Computed values

Mo in Im-3m, Ru-C pair (Ru on Mo's site and interstitial C), 108-site supercell, 1.92 Å apart, sharing no host neighbours, C beside 5 Mo by RPBE on rescaled r2SCAN geometries (remark: not checked against measurements) => binding energy (positive for attraction) 0.422 eV